First-principles data

Q: What does r²SCAN+rVV10 give for Sn/Pt(100), single adatom at a close-packed step (remark: the program warned about an electronic state)?
A: The nearest-neighbor Pt distance at the step foot is 2.70 Å, the Bader charge at the step's foot is 0.86 e and the magnitude of the Hirshfeld spin moment at the step's foot is 0.00 μB.